| Compound | System | Functional | Remark | Initial-state O 1s binding-energy shift (relative to its element's mean in the defect-free film) [eV] | Initial-state O 1s binding-energy shift (relative to the same atom without the defect) [eV] |
|---|---|---|---|---|---|
| amorphous InGaZnO4 (cooled at 3 K/ps) | O atom (bonded to 1 In, 1 Ga and 2 Zn; to 1 Ga and 2 Zn without the defect; 3.95 Å from the defect) at an O vacancy holding one H (charge -1; as H on metal; the missing O was bonded to 3 Ga; nearest metals Ga at 1.9 Å, Ga at 2.4 Å, Ga at 2.5 Å, Ga at 2.7 Å and Zn at 3.4 Å) | DFT (r2SCAN) | not checked against measurements; a learned potential made the glass; it may ionize in a larger cell; metals trap two of the electrons, and in HSE06 such forms are almost never as stable as charge +1; without the cell's charged background, about 0.2 eV higher per unit of positive charge; with the core hole its sign may differ | -0.45 | -0.18 |